Simulation summary

wurtzite AlN with Mg on 8.33% of the cation sites and Ti on 8.33% of the cation sites ((0001) film at +1% biaxial strain, one quasi-random Al40Mg4Ti4N48 cell, lowest unconstrained path found for polarization reversal in 48 formula units) was studied in HSE06 on r2SCAN+rVV10 geometries, where its calculated bandgap energy (at the transition state) equals 2.92 eV.